First-principles data

When rhombohedral Pt2Te3(0001) grown on trigonal Ni2In3(10-10) is calculated with r²SCAN+rVV10, the work of separation is 1.05 J/m², the shortest distance across is 2.44 Å and the contact potential is 0.29 eV. When orthorhombic Sb2S3(100) grown on cubic IrP3(110) is calculated with r²SCAN+rVV10, the work of separation is 1.07 J/m², the shortest distance across is 2.10 Å and the interface dipole is 0.33 eV.